Calculated properties

VWO4 in Pbcn | r²SCAN | shear modulus 116 GPa | Young's modulus 300 GPa
Ho4Ni3Zn in Pmm2 | r²SCAN | shear modulus 24 GPa | Young's modulus 66 GPa